According to r2SCAN+SOC + Boltzmann transport with a constant mean free path, intermetallic SrNiSn₃ (space group I4mm) (DFT-r2SCAN optimised crystal structure) (remark: the same calculation in r2SCAN missed its lab check) has an apparent carrier density from the size of the mean Hall coefficient at 295 K of 5.03 ×10²² cm⁻³ and a Hall mobility at 295 K per nm of mean free path of 0.597 cm²/(V s).
At the GGA-PBEsol level, the Zrᵢ defect in intermetallic ZrAl (space group Cmcm) (remark: not checked against measurements; its lowest form is Zr on Al's site plus Al interstitial) shows an effective formation energy (stoichiometric crystal at 300 °C) of 3.33 eV and a binding energy (positive if they attract) (Zr on Al's site and Al interstitial) of 0.34 eV.